Calculated properties

Mg3TeO6 (R3), Mg vacancy, site 3a at 0 0 0.49
functional: r2SCAN with HSE06 band edges
E(-1/-2) - E_VBM: 2.50 eV
E_CBM - E(-1/-2): 2.54 eV